formula; symmetry; case; theory; result
LaAg2Al; Fm-3m; -; PET-OMat-S (machine-learned potential); mean atomic volume 22.3 Å³/atom
SrCaMgS3; C2/c, monoclinic; -; CAM-B3LYP; "calculated E_g^dir 6.896 eV; Voigt–Reuss–Hill shear modulus 37.77 GPa; aggregate Young's modulus Y (VRH) 93.78 GPa; polycrystalline Poisson's ratio ν (Hill average) 0.241; longitudinal sound speed in the polycrystalline material 6.091 km/s; transverse elastic wave velocity in the polycrystal 3.555 km/s"
Ta5Mo2; I4/mmm, tetragonal; -; r2SCAN; DOS near E_F (about ±0.2 eV) 0.978 states/eV per atom
Mg2Hg4Se5S; Cm, monoclinic; +0.75% (100) biaxial strain; SevenNet-l3i5 (machine-learned potential); "strain energy E_s 0.600 meV atom⁻¹; average in-plane normal stress (+ tensile, − compressive) 0.441 GPa"
CdZn4STe4; I-4, tetragonal; -; HISS; calculated E_g^dir 2.477 eV
BaMg2O3; Immm, orthorhombic; external pressure of 12 GPa; G0W0+BSE; "E_b (lowest direct exciton) 0.591 eV; refractive index at 589 nm including excitonic effects 1.976"
MoIr2Zn; P4/mmm, tetragonal; -; rMS-RPBEl; "DOS near E_F (about ±0.2 eV) 0.518 states/eV per atom; average Fermi velocity 6.284 10⁵ m/s"
Sc2B2O4SeS; Cm; -; LDA; CBM effective mass 1.41 m_e